DFT results

r2SCAN run on AlN (aluminum nitride) in P6₃mc, ordered alloy with Fe substituting for 1 of 8 Al atoms, wurtzite structure, neutral Al7FeN8 cell of symmetry P3m1, in shear on (10-10) along [-12-10], other stresses relaxed finished: total magnetization per 16-atom cell under 17.5% shear strain = 5 μ_B, total magnetization per 16-atom cell under 21% shear strain = 5 μ_B, total magnetization per 16-atom cell under 22.9% shear strain = 5 μ_B, total magnetization per 16-atom cell under 24.5% shear strain = 5 μ_B, total magnetization per 16-atom cell under 26.2% shear strain = 5 μ_B, total magnetization per 16-atom cell under 28% shear strain = 5 μ_B
PBEsol run on cubic Fe (iron) in Im3̄m, in shear on (110) along [1-10], other stresses relaxed finished: total magnetization per 1-atom cell under 17.5% shear strain = 2.16 μ_B, total magnetization per 1-atom cell under 21% shear strain = 2.17 μ_B, total magnetization per 1-atom cell under 24.5% shear strain = 2.16 μ_B